Simulation summary

According to HSE06+D3, Sb2Ga2SSe5 (space group Cm, monoclinic) has a length of lattice vector a of 19.99 angstrom, a b-axis lattice constant of 3.724 angstrom, a c-axis lattice parameter of 6.884 angstrom, a density of 5.483 g/cm3, a mean NN distance of 2.576 angstrom and a conventional unit cell angle β of 106.8 deg.
At the rVV10 level, Fe3GeTe2 (FGT) (space group P63/mmc, hexagonal) shows a length of lattice vector a of 4.069 angstrom, a c-axis lattice parameter of 16.64 angstrom, a density of 6.897 g/cm3 and a mean NN distance of 2.485 angstrom. Experiment gives it a = 3.991 Å (hexagonal) and a density of 7.3 g/cm³ (hexagonal, calculated from X-ray cell).
According to PBEsol, Ni6Ge2Si (space group P-62m, hexagonal) has a length of lattice vector a of 6.407 angstrom, a c-axis lattice parameter of 2.857 angstrom, a density of 8.591 g/cm3 and a mean NN distance of 2.329 angstrom.
According to PBEsol, ScNiNO (space group Pmmm, orthorhombic) has a length of lattice vector a of 3.086 angstrom, a b-axis lattice constant of 3.088 angstrom, a c-axis lattice parameter of 4.185 angstrom, a density of 5.566 g/cm3 and a mean NN distance of 2.092 angstrom.
According to HSE06+D3, Ne (neon) (space group Fm-3m, cubic) (at 4 GPa) (remark: doubtful: two programs disagree under rVV10) has a length of lattice vector a of 3.783 angstrom, a mean NN distance of 2.675 angstrom and a ⟨d_NN⟩ (Ne site, 12-fold coordination) of 2.675 angstrom.
At the r2SCAN+D3(BJ) level, ZrPtS4 (space group P2/m, monoclinic) (-1% uniaxial strain along [001]) shows a length of lattice vector a of 5.794 angstrom, a b-axis lattice constant of 3.621 angstrom, a c-axis lattice parameter of 5.868 angstrom, a density of 5.597 g/cm3, a mean NN distance of 2.446 angstrom and a minimum first-shell distance around Pt of 2.419 angstrom.
According to PBEsol, Sn3ZnS4 (space group Pm-3m) has a length of lattice vector a of 5.589 angstrom, a density of 5.228 g/cm3 and a mean NN distance of 2.795 angstrom.
At the r2SCAN level, Ta3MoN2 (space group P3m1, trigonal) (-3% biaxial strain in the (0001) plane) shows a length of lattice vector a of 2.976 angstrom, a c-axis lattice parameter of 10.01 angstrom, a density of 14.42 g/cm3, a mean NN distance of 2.152 angstrom, a minimum first-shell distance around Mo of 2.136 angstrom and a largest Mo–ligand distance in the first coordination shell of 2.136 angstrom.
According to r2SCAN, Zr3NiGe2Si2 (space group Pmm2, orthorhombic) (at 10 GPa) has a length of lattice vector a of 3.753 angstrom, a b-axis lattice constant of 6.918 angstrom, a c-axis lattice parameter of 4.939 angstrom, a density of 6.912 g/cm3, a mean NN distance of 2.513 angstrom and a minimum first-shell distance around Ni of 2.361 angstrom.
According to PBEsol, CeCo3B2 (space group P6/mmm, hexagonal) has a length of lattice vector a of 4.964 angstrom, a c-axis lattice parameter of 2.995 angstrom, a density of 8.796 g/cm3 and a mean NN distance of 2.205 angstrom. When it is measured, a = 5.058 Å (298 K).
According to HSE06, In2Ga3P4As (space group Cm) (at 4 GPa) has a length of lattice vector a of 13.08 angstrom, a b-axis lattice constant of 3.934 angstrom, a c-axis lattice parameter of 9.694 angstrom, a density of 4.866 g/cm3, a mean NN distance of 2.377 angstrom and a minimum first-shell distance around Ga of 2.323 angstrom.
According to HSE06, Cs2Rb2AgAuP2 (space group C2, monoclinic) has a length of lattice vector a of 7.870 angstrom, a b-axis lattice constant of 10.68 angstrom, a c-axis lattice parameter of 6.436 angstrom, a density of 4.932 g/cm3, a mean NN distance of 3.001 angstrom and a conventional unit cell angle β of 90.26 deg.